DFT results

formula; symmetry; case; theory; vacuum work function [eV]
Al4Pt2Ru(0001) slab; No. 166; slab thickness = 13.7 Å; MS-PBEl; 4.64